Simulation summary

We ran r2SCAN+rVV10 on the cubic strontium fluoride (111)/tetragonal lanthanum oxybromide (001) interface and found that its W_sep is 0.194 J/m², its shortest interfacial contact distance is 3.01 Å and its potential step due to the interface dipole is 0.0199 eV.
When the cubic TiIr3(110)/CrB-type nickel monoboride (111) interface is calculated with r2SCAN+rVV10, the W_sep is 4.56 J/m², the shortest interfacial contact distance is 2.04 Å and the contact potential is -0.560 eV.